Computed values

WRhCoCu (F-43m)
functional: PBEsol+DMFT
highest long-lived on-site d-electron moment in the paramagnetic (PM) phase: 0.511 μB
largest instantaneous d-electron local moment: 1.531 μB
quasiparticle mass renormalisation: 1.479

V2MoSe4Te2 (P3m1)
functional: PBEsol+DMFT
highest long-lived on-site d-electron moment in the paramagnetic (PM) phase: 0.659 μB
largest instantaneous d-electron local moment: 1.885 μB
quasiparticle mass renormalisation: 1.626

Ba2Mo2CO5 (P4/mmm)
functional: PBEsol+DMFT
highest long-lived on-site d-electron moment in the paramagnetic (PM) phase: 0.249 μB
largest instantaneous d-electron local moment: 1.696 μB
quasiparticle mass renormalisation: 1.245

CoHf$_4$Zr (P4/mmm)
functional: PBEsol+DMFT
highest long-lived on-site d-electron moment in the paramagnetic (PM) phase: 0.422 μB
largest instantaneous d-electron local moment: 1.472 μB
quasiparticle mass renormalisation: 1.196

Ni$_6$PbZn (P-6m2)
functional: PBEsol+DMFT
highest long-lived on-site d-electron moment in the paramagnetic (PM) phase: 0.184 μB
largest instantaneous d-electron local moment: 0.988 μB
quasiparticle mass renormalisation: 1.883

FeCoSi (P63/mmc)
functional: PBEsol+DMFT
highest long-lived on-site d-electron moment in the paramagnetic (PM) phase: 1.391 μB
largest instantaneous d-electron local moment: 2.088 μB
quasiparticle mass renormalisation: 2.807

Ta5VCoSb (Pmm2)
functional: PBEsol+DMFT
highest long-lived on-site d-electron moment in the paramagnetic (PM) phase: 0.648 μB
largest instantaneous d-electron local moment: 1.978 μB
quasiparticle mass renormalisation: 1.311

tetragonal RuTa, -1.5% uniaxial strain along [001]
functional: PBEsol+DMFT
highest long-lived on-site d-electron moment in the paramagnetic (PM) phase: 0.121 μB
largest instantaneous d-electron local moment: 1.501 μB
quasiparticle mass renormalisation: 1.084

F$_3$GaV (Pm-3m), -2% biaxial strain in the (001) plane
functional: PBEsol+DMFT
highest long-lived on-site d-electron moment in the paramagnetic (PM) phase: 2.949 μB
largest instantaneous d-electron local moment: 2.989 μB

Cu2Fe5Pd (Imm2)
functional: PBEsol+DMFT
highest long-lived on-site d-electron moment in the paramagnetic (PM) phase: 2.040 μB
largest instantaneous d-electron local moment: 2.513 μB

BiCrSb (C2/m), on the lattice of MoSbBi
functional: PBEsol+DMFT
highest long-lived on-site d-electron moment in the paramagnetic (PM) phase: 0.992 μB
largest instantaneous d-electron local moment: 2.323 μB
quasiparticle mass renormalisation: 1.710

CrF$_6$Hg (R-3)
functional: PBEsol+DMFT
highest long-lived on-site d-electron moment in the paramagnetic (PM) phase: 1.970 μB
largest instantaneous d-electron local moment: 2.212 μB